An O atom (neighbours Ga at 1.90 Å (which has 5 O), Zn at 1.91 Å (5 O), Zn at 1.92 Å (4 O)) in a-InGaZnO (In:Ga:Zn = 2:1:3) (defect-free, quenched sample 2, 1 eV broadening, energy scale calibrated to ZnO's measured peak) was studied in r²SCAN with a full core hole (remark: such values missed their lab check; a learned potential made the glass), where its E_onset (O K-edge, σ = 0.25 Mb) equals 531.90 eV, its intensity-weighted mean energy of the O K-edge absorption (528–548 eV) equals 538.97 eV, its O K-edge XANES peak energy (peak 1 of 2) equals 534.1 eV and its photon energy of O K-edge absorption peak 2 of 2 equals 539.7 eV.

Within r²SCAN with a full core hole, an O atom (neighbours Ga at 1.84 Å (which has 4 O), Ga at 1.84 Å (4 O), Zn at 2.06 Å (4 O); 2.35 Å from the defect) at an O vacancy (charge +2; the missing O was bonded to 3 Ga and 1 Zn; nearest metals Zn at 2.3 Å, Ga at 2.4 Å, Ga at 2.5 Å, Ga at 2.6 Å and Ga at 3.2 Å) in amorphous Ga-Zn mixed oxide with a molar Ga-to-Zn ratio of 5:1 (1 eV broadening, energy scale calibrated to ZnO's measured peak) (remark: such values missed their lab check; a learned potential made the glass; includes a lasting rearrangement of the glass) is found to have an E_onset (O K-edge, σ = 0.25 Mb) of 532.57 eV, an intensity-weighted mean energy of the O K-edge absorption (528–548 eV) of 538.60 eV, an O K-edge XANES peak energy (peak 1 of 3) of 534.5 eV, a photon energy of O K-edge absorption peak 2 of 3 of 537.7 eV and an O K-edge XANES peak position (peak 3 of 3) of 543.3 eV.